DFT results

ferroelectric orthorhombic HfO2, Si–Ta defect pair (Si(Hf)–Ta(Hf)), charge -2, spin 1/2, about C1 symmetry, nucleus: Hf with 7 O at 2.01 to 2.38 Å, 3.36 Å from the atom with the most spin | HSE06 (remark: hardly checked against measurements for such a metal; the electron may be partly the host's own; the isotropic part lacks core polarization) | isotropic ¹⁷⁷Hf hyperfine coupling a: 7.50 MHz | axial ¹⁷⁷Hf hyperfine coupling b (A∥ = a + 2b): 0.23 MHz